Simulation summary

| Crystal | System | Method | Remark | Result |
|---|---|---|---|---|
| H:Si₀.₅Ge₀.₅(100)-(2×1) with both atoms of every dimer singly H-terminated | Cl atom (in Cl3Ga; bonded to Ga; one of 2 alike) of reacted GaCl3 (inserted into a surface Ge-Si bond), adsorbed at a surface density of 0.82 × 10¹⁴ per cm² | r2SCAN+rVV10 | one random arrangement of the alloy; other products may be lower | Cl–Ga bond length 2.15 Å; z coordinate relative to the highest non-hydrogen atom of the slab without adsorbate 3.6 Å |
| bare GaAs (110) substrate | Cl atom (bonded to Ga of the surface) of reacted Cl2 (split into Cl (on As) and Cl (on Ga)), adsorbed at a surface density of 0.74 × 10¹⁴ per cm² | r2SCAN+rVV10 | other products may be lower | Cl(adsorbate)-Ga(surface) bond distance 2.18 Å; z coordinate relative to the highest non-hydrogen atom of the slab without adsorbate 1.6 Å |